DFT results

Within BEEF-vdW on rev-vdW-DF2 geometries, an ordered monolayer of the phosphonic acid C8H19O3P (R-PO(OH)2 → RPO3* + H2, R = octyl) on bare Mo(110) (4.77 molecules per nm², 1 per cell) (remark: this kind of calculation missed its lab check; such changes were mostly too negative) is found to have a work function shift ΔΦ on coating of -1.10 eV. An ordered monolayer of the phosphonic acid C12H11O3P (R-PO(OH)2 → RPO3H* + H*, R = biphenyl-4-yl, H* on a surface anion) on clean α-Al2O3(0001) surface (molecular coverage 2.56 nm⁻², 1 per periodic cell) was studied in BEEF-vdW on rev-vdW-DF2 geometries (remark: this kind of calculation missed its lab check; such changes were mostly too negative; protons moved, so the layer isn't quite the equation's product; includes a rearrangement of the surface), where its work function shift ΔΦ on coating (vacuum-level step, excluding band bending) equals -0.55 eV. An ordered monolayer of the thiol C12H26S (R-SH → RS* + H*, R = dodecyl, H* on a surface anion) on clean (-111) surface of monoclinic HfO2 (molecular coverage 2.29 nm⁻², 1 per periodic cell) was studied in BEEF-vdW on rev-vdW-DF2 geometries (remark: this kind of calculation missed its lab check; such changes were mostly too negative), where its work function shift ΔΦ on coating (vacuum-level step, excluding band bending) equals -0.77 eV. Within optB88-vdW on rev-vdW-DF2 geometries, an ordered monolayer of the alkyne C6H10 (R-C≡CH → RCC* + ½ H2, R = butyl) on bare (0001)-oriented ruthenium surface (molecular coverage 5.29 nm⁻², 1 per periodic cell) (remark: this kind of calculation missed its lab check; such changes were mostly too negative; noisy by about 0.05 eV) is found to have a work function shift ΔΦ on coating of -1.50 eV. An ordered monolayer of the silanetriol C11H26O4Si (O-H* + R-Si(OH)3 → O-Si(OH)2R* + H2O, R = 11-hydroxyundecyl) on α-quartz SiO2(0001) with 9.7 geminal silanols per nm² (4.87 molecules per nm², 1 per cell) was studied in rev-vdW-DF2 (remark: this kind of calculation missed its lab check; such changes were mostly too negative; the silanes aren't cross-linked; includes a rearrangement of the surface), where its work function shift ΔΦ on coating (vacuum-level step, excluding band bending) equals -0.92 eV. Within BEEF-vdW on rev-vdW-DF2 geometries, an ordered monolayer of the carboxylic acid C12H24O2 (R-COOH → RCOO* + H*, R = undecyl, H* on a surface anion) on bare monoclinic WO3(001) (1.84 molecules per nm², 1 per cell) (remark: this kind of calculation missed its lab check; such changes were mostly too negative; protons moved, so the layer isn't quite the equation's product) is found to have a work function shift ΔΦ on coating (vacuum-level step, excluding band bending) of -1.28 eV. Within rev-vdW-DF2, an ordered monolayer of the thiol C11H25NS (R-SH → RS* + ½ H2, R = 11-aminoundecyl) on bare (111)-oriented copper surface (molecular coverage 4.55 nm⁻², 1 per periodic cell) (remark: this kind of calculation missed its lab check; without the metal adatoms that real thiolates bind; such changes were mostly too negative) is found to have a work function shift ΔΦ on coating of -1.47 eV. An ordered monolayer of the carboxylic acid C19H38O2 (R-COOH → RCOO* + ½ H2, R = octadecyl) on bare (111)-oriented silver surface (molecular coverage 3.97 nm⁻², 2 per periodic cell) was studied in BEEF-vdW on rev-vdW-DF2 geometries (remark: this kind of calculation missed its lab check; such changes were mostly too negative), where its work function shift ΔΦ on coating equals 0.03 eV. An ordered monolayer of the thiol C18H38S (R-SH → RS* + ½ H2, R = octadecyl) on bare (111)-oriented rhodium surface (molecular coverage 5.36 nm⁻², 1 per periodic cell) was studied in BEEF-vdW on rev-vdW-DF2 geometries (remark: this kind of calculation missed its lab check; such changes were mostly too negative), where its work function shift ΔΦ on coating equals -1.81 eV. Within optB88-vdW on rev-vdW-DF2 geometries, an ordered monolayer of the thiol C2H6S (R-SH → RS* + H*, R = ethyl, H* on a surface anion) on bare anatase TiO2(101) (3.45 molecules per nm², 2 per cell) (remark: this kind of calculation missed its lab check; such changes were mostly too negative; protons moved, so the layer isn't quite the equation's product) is found to have a work function shift ΔΦ on coating (vacuum-level step, excluding band bending) of -1.57 eV. An ordered monolayer of the alkyne C10H18 (R-C≡CH → RCC* + ½ H2, R = octyl) on bare (100) surface of TiN (molecular coverage 4.48 nm⁻², 2 per periodic cell) was studied in r2SCAN+rVV10 on rev-vdW-DF2 geometries (remark: this kind of calculation missed its lab check; such changes were mostly too negative), where its work function shift ΔΦ on coating equals 0.85 eV. An ordered monolayer of the carboxylic acid C13H26O2 (R-COOH → RCOO* + ½ H2, R = dodecyl) on bare (0001)-oriented cobalt surface (molecular coverage 4.76 nm⁻², 1 per periodic cell) was studied in BEEF-vdW on rev-vdW-DF2 geometries (remark: this kind of calculation missed its lab check; such changes were mostly too negative), where its work function shift ΔΦ on coating equals -1.40 eV.